crystal; system; theory; remark; result
interstitial H atom in the vicinity of the a-La2O3/a-SiO2 interface; 2.8 Å from interface 1 in a-La2O3, coordinated by 1 La and 1 O in the +1 charge state and by 4 La in the -1 charge state; r²SCAN; "one site in one model; a metastable level in HSE06; the H stays a proton, with its electrons on the stack's own atoms; not converged with the cell's size; its depth differs with its charge; the same calculation in HSE06 missed its lab check"; transition level above valence band of amorphous La2O3 (0/-1) 1.51 eV
AlN (aluminum nitride); O_i, N↑ − N↓ equivalent to 1 μB at q = +1 and 0 μB at q = 0; HSE; "the same atoms are lower as another defect; other motions may carry the capture; from an extrapolated curve; such barriers missed their lab check, and real ones can be far lower"; Marcus capture barrier (electron capture at charge +1) 1.75 eV